Computed values

PBEsol+D3(BJ) gives CuGeSb (space group #198) a calculated band gap of 0.00 eV.

HSE06 predicts that Br4CdGe (space group #12) has a calculated band gap of 3.33 eV.

WC predicts that Al3InP3Sb (space group #38) has a calculated band gap of 0.00 eV.

HSE06 gives Ta2SiC (space group P63/mmc) (on the lattice of Ta2GaC) a calculated band gap of 0.00 eV.

HSE06 predicts that AlB2N3 (space group #156) (at 10 GPa) has a calculated band gap of 4.37 eV.

HSE06 gives STe5Zn6 (space group #21) a calculated band gap of 2.16 eV.

vdW-DF3-opt1 gives vanadium diboride (space group #166) (-0.8% uniaxial strain along [0001]) a calculated band gap of 0.00 eV. As measured, unstrained VB2 (P6/mmm) has a band gap of 0 eV (a metal, no gap).

HSE06 predicts that AsGa3P2 (space group #21) (on the lattice of In3P2As) has a calculated band gap of 0.30 eV.